Calculated properties

* interstitial H near the interface of orthorhombic HfO2(100) on amorphous SiO2, 1.9 Å into the amorphous SiO2 from interface 1, bonded to 1 O at charge +1, bonded to 1 Si at charge -1: HSE06 hybrid DFT (remark: one site in one model; a metastable level; the H stays a proton, with its electrons on the stack's own atoms; this method missed its lab check) position of the +1/0 level above the valence-band top of orthorhombic HfO₂ 5.72 eV, thermodynamic (+1/0) charge-state transition level below the CB minimum of orthorhombic-phase HfO₂ 0.31 eV, (+1/0) charge transition level above the VBM of amorphous SiO₂ 6.25 eV, conduction band minimum of amorphous SiO₂ minus the (+1/0) charge transition level 1.22 eV